Simulation summary

crystal, symmetry, functional, remark, result
"SrTe (100)/BAs (110) junction, fit 2", -, r2SCAN+rVV10, -, separation work 0.385 J m-2; smallest cross-interface atomic separation 2.41 angstrom; dipole potential step across the interface -1.14 eV
vertical GaS/MoSe2 heterostructure of monolayers, -, r2SCAN+rVV10 with HSE06 band edges, -, CBO (GaS relative to MoSe2) 0.298 eV
CuAlS2 (110) on a cubic C (110) substrate, -, r2SCAN+rVV10 with HSE06 band edges, -, VBO (CuAlS2 relative to C) 0.125 eV; CBO (CuAlS2 relative to C) -2.04 eV
YOBr on HfS2, -, HSE06 with r2SCAN's spin-orbit shift, -, computed band gap of HfS2 2.01 eV; computed band gap of YOBr 5.89 eV
Al3Mn/amorphous ZrO2 interface, -, DFT (r2SCAN), a learned potential made the glass, work function of the separated electrode 4.19 eV; unrelaxed work of separation 1.85 J m-2
film of Cr (110) on LaAlO3 (10−10) (rhombohedral perovskite structure), -, r2SCAN+rVV10, this method failed a lab check: a work of adhesion's change between two substrates, ideal work of separation (W_sep) 1.61 J m-2; work of adhesion W_ad (at most 2γ_metal) 1.61 J m-2; Young contact angle θ_Y 119 °
Fe (110) contact to Mg2Sn (111), -, r2SCAN+rVV10 with HSE06 band edges, this method failed a lab check: a barrier's change between two metals on one substrate, Schottky barrier Φ_n -0.113 eV; Schottky barrier Φ_p 0.154 eV
"junction between InxGa1−xN (x = 0.125) and AlxGa1−xN (x = 0.4375), pseudomorphic on GaN(10−10)", -, HSE06+SOC, this method failed a lab check: barrier for holes, VBO (In0.125Ga0.875N relative to Al0.4375Ga0.5625N) 0.415 eV
MgO (100)/MgGeAs2 (001) junction, -, r2SCAN+rVV10, -, separation work 0.357 J m-2; smallest cross-interface atomic separation 2.81 angstrom; dipole potential step across the interface -0.256 eV
"Si (111)–ZrSi interface, with H segregated at the interface", -, r2SCAN with HSE06 band edges, this method failed a lab check: a barrier's change on adding atoms, Schottky barrier Φ_n 0.178 eV; Schottky barrier Φ_p 0.941 eV
"TiGe2 (010) contact to BaMg2P2 (10-11), fit 3", -, r2SCAN+rVV10 with HSE06 band edges, this method failed a lab check: a barrier's change between two metals on one substrate, Schottky barrier Φ_n 0.439 eV; Schottky barrier Φ_p 1.32 eV
Na (110) contact to Mg3Sb2 (10-11), -, r2SCAN+rVV10 with HSE06 band edges, this method failed a lab check: a barrier's change between two metals on one substrate, Schottky barrier Φ_n -0.0895 eV; Schottky barrier Φ_p 0.607 eV
PtIn2 (111)/Cd (0001) junction, -, r2SCAN+rVV10, -, separation work 1.23 J m-2; smallest cross-interface atomic separation 2.88 angstrom; work function of PtIn2 minus that of Cd 0.407 eV
K (110)/TiO2 (110) (P42/mnm) junction, -, r2SCAN+rVV10, -, smallest cross-interface atomic separation 2.44 angstrom; dipole potential step across the interface -2.65 eV
ZnSnAs2 (100)/cubic C (100) junction, -, r2SCAN+rVV10, -, smallest cross-interface atomic separation 1.99 angstrom
Sc3Si5 on ZnS(110), -, r2SCAN with HSE06 band edges, this method failed a lab check: a barrier's change between two contacts on one III–V crystal; this method failed a lab check: a barrier's change between two nitrides or other such compounds on Si or Ge, Schottky barrier Φ_n 0.883 eV; Schottky barrier Φ_p 2.48 eV
ScPt3 (110)/ZnSe (110) junction, -, r2SCAN+rVV10, this method failed a lab check: work of separation, separation work 1.76 J m-2
ZrFe6Ga6, Immm, DFT (r2SCAN), -, magnetization M 1.07 μB per atom
Fm-3m SrS(100) on P4/nmm BiOF(001), -, r2SCAN+rVV10 with HSE06 band edges, -, VBO (SrS relative to BiOF) 2.48 eV; CBO (SrS relative to BiOF) 1.70 eV
CaTaB4, P6/mmm, DFT (r2SCAN), -, crystallographic density D_x 7.06 g/cm3; E_compound − E_competing phases -9 meV per atom; cohesion energy 6.40 eV atom⁻¹; Fermi-level density of states 0.30 per eV per atom
"InS (010)/RbTmO2 (10-14) junction, fit 3", -, r2SCAN+rVV10, -, separation work 0.678 J m-2; smallest cross-interface atomic separation 2.10 angstrom; dipole potential step across the interface 3.62 eV
VTc (110)/GaP (110) junction, -, r2SCAN+rVV10, -, smallest cross-interface atomic separation 2.31 angstrom; dipole potential step across the interface 0.0601 eV
Ni impurity in Ag at T = 900 K, -, DFT (r2SCAN), -, ΔG_seg at grain boundaries -0.265 eV; ΔE_seg (deepest site) -0.306 eV; change in crystal volume due to one solute atom -7.26 Å3
Im-3m W(100) on Ia-3 Mg3P2(110), -, r2SCAN+rVV10 with HSE06 band edges, this method failed a lab check: a barrier's change between two metals on one substrate, Schottky barrier Φ_n 0.722 eV; Schottky barrier Φ_p 1.51 eV